First-principles data

At the DFT (PBE) level, LaO8ScTa2 in I-4 shows an average volume per atom of 12.8 Å^3/atom.
At the DFT (PBE) level, CuSSe in Pca2_1 shows an average volume per atom of 18.1 Å^3/atom.